Computed values

1. AgCuF4 in P-1: r2SCAN+U shear modulus G 18.4 GPa, Young's modulus E 50.1 GPa
2. Mg2O8W3 in P63mc: r2SCAN+U theoretical density 8.40 g/cc, energy relative to competing phases 81 meV atom⁻¹
3. Sc2BSe in P63/mmc: DFT-PBEsol magnetization M 0.00 Bohr magnetons per atom
4. ordered Mg0.25Zn0.75Sb in P21: r2SCAN+rVV10 shear modulus G 29 GPa, Young's modulus E 73 GPa